Simulation summary

r2SCAN meta-GGA gives the WBi2O6(110) surface in Pca2_1 (remark: perhaps lowered by a distortion) an E_surf of 0.67 J/m2.
r2SCAN meta-GGA gives the Bi16SiO40S7(1-21) surface in P1 an E_surf of 0.43 J/m2.
r2SCAN meta-GGA predicts that the (20-21) surface of ScNbN2 in P63/mmc has an E_surf of 2.51 J/m2.
r²SCAN+rVV10 predicts that the Hf4O(010) surface in Cmce has an E_surf of 2.21 J/m2.
r2SCAN meta-GGA gives the (210) surface of Mg2Au in Pnma an E_surf of 0.87 J/m2.
r²SCAN+rVV10 gives the Sn4CuPt2(0001) surface in R-3m an E_surf of 0.51 J/m2.
r2SCAN meta-GGA predicts that the (001) surface of W4B3 in C2/m has an E_surf of 2.90 J/m2.
r2SCAN meta-GGA gives the Ir3Ce(01-15) surface in R-3m an E_surf of 2.06 J/m2.
r²SCAN+rVV10 predicts that the Sr3LaC2N4F5(10-1) surface in P1 has an E_surf of 0.61 J/m2.
r2SCAN meta-GGA gives the (103) surface of TaNi7P2 in I4/mmm (no spin) an E_surf of 1.84 J/m2.
r2SCAN meta-GGA gives the PdTiZr(013) surface in Amm2 an E_surf of 1.78 J/m2.
r2SCAN meta-GGA gives the Ga7InAg16B8Se32(110) surface in I-4 an E_surf of 0.29 J/m2.
r2SCAN meta-GGA predicts that the WTiSi(21-31) surface in P-62m has an E_surf of 2.60 J/m2.
r2SCAN meta-GGA predicts that the AlMg2AgTe4(101) surface in I-42m has an E_surf of 0.40 J/m2.
r2SCAN meta-GGA gives the InCdY2(111) surface in Fm-3m an E_surf of 1.12 J/m2.
r2SCAN meta-GGA gives the Ag24S8ClF7(01-12) surface in R3 (remark: perhaps lowered by a distortion) an E_surf of 0.31 J/m2.